First-principles data

Te₂As₂Se, two-dimensional (2D) nanosheet
functional: r2SCAN meta-GGA
lattice constant a: 3.964 Å
height between the outermost atoms: 6.590 Å

orthorhombic NiPtCo₄ [Pmm2, No. 25]
functional: r2SCAN meta-GGA
net moment: 1.45 μB/atom

Ag₄Au, film, in (110) orientation,, ~9 Å thick ({210} of the parent cubic lattice), outermost Ag replaced by Pd
functional: DFT (PBEsol)
calculated band gap: 0.00 eV

rhombohedral Ir₃Co₃Ti₂ [R3̄m, No. 166]
functional: LDA (VWN)
calculated band gap: 0.00 eV